transition-state theory on r2SCAN+rVV10 predicts that the reaction O-H* + Ru(cymene)(chd) → O-Ru(cymene)(chd·H)* (Ru(cymene)(chd) = (1,3-cyclohexadiene)(p-cymene)ruthenium) at a full inhibitor layer of bis(dimethylamino)dimethylsilane (bound by SiMe2(NMe2)2 + H* → SiC4H12N* + C2H7N; 2.1 per nm²) on amorphous SiO2 with 4.1 OH per nm² (1.45 nm² cell, gas at 10 Pa) (remark: not checked against measurements; an unconfirmed saddle; one patch of a glass that a learned potential made; the product can fall back, so it assumes a further step that takes 1 s; the slab has a lower form; with estimated vibrations) has a log10 of the net rate per site in s⁻¹ at 150 °C, ignoring competing reactions of -24.1, a log10 of the net rate per site in s⁻¹ at 250 °C, ignoring competing reactions of -22.6 and a log10 of the net rate per site in s⁻¹ at 350 °C, ignoring competing reactions of -21.6.
r2SCAN+rVV10 predicts that one N2 molecule in a-C:H network whose H atomic fraction is 36% (represented by C96H54) (transition state at the bottleneck of one cell, ring of 25 C atoms, centered 1.52 Å from the nearest atom of the unperturbed glass, shortest contact N–H 2.10 Å) (remark: the glass is a bond-switching model; for the intact gas, which may also react with the glass) has a net AIM charge on the molecule of -0.10 e, a molecular bond distance d_mol of 1.116 angstrom, a max. atomic displ. (host atoms) of 0.81 angstrom and an energy cost of deforming the glass of 0.89 eV.